First-principles data

Q: What does r2SCAN give for Nb3Ir2B4 (Immm)?
A: The mean atomic volume is 11.4 Å^3/atom.

Q: What does r2SCAN give for CaAg3Nb11O30 (R3, No. 146)?
A: The mean atomic volume is 12.1 Å^3/atom.

Task: estimate the r2SCAN result for Nb5Ge2B (I4/mcm, No. 140).
Answer: mean atomic volume 15.5 Å^3/atom

Task: estimate the r2SCAN+rVV10 result for BaSb2As (C2).
Answer: mean atomic volume 32.2 Å^3/atom